Formula, Symmetry, Case, Method, Remark, Result
TiRhAs, P31m, "manganese incorporated on the titanium sublattice (Mn_Ti), site fraction 1/9", r2SCAN meta-GGA, -, ΔE_sub 1.39 eV
FeCo5Al6, Cmmm, "(0 1 0) surface plane, 12.0 Å thick", WC, -, density of electronic states g(E) within roughly 0.2 eV on either side of the Fermi level 0.735 states/eV per atom
InAl3Ga2Se5S, Cm, -, r²SCAN+D3(BJ), -, calculated E_gap 1.55 eV
Ca4GeS5, I4, -, PET-OMat-S (machine-learned potential), -, lowest optical phonon frequency at Γ (imaginary shown as negative) 65.77 cm-1
BaSn2Ge2, I4/mmm, "Sr substituting for Ba, 1 in 5", DFT (PBEsol), -, density of electronic states g(E) within roughly 0.4 eV on either side of the Fermi level 0.384 states/eV per atom
ordered Ir3Te7.75Se0.25, R3, -, DFT-LDA, -, density of electronic states g(E) within roughly 0.4 eV on either side of the Fermi level 0.337 states/eV per atom
BaIr2GaSn, P4/nmm, -, HSE06 hybrid DFT, -, density of electronic states g(E) within roughly 0.4 eV on either side of the Fermi level 0.360 states/eV per atom
Na2HgSnSe4, I-4, "(1 0 0) surface plane, 16.8 Å thick", DFT-LDA, doubtful: it includes the strain energy of another functional's geometry, γ_surf 0.28 J m-2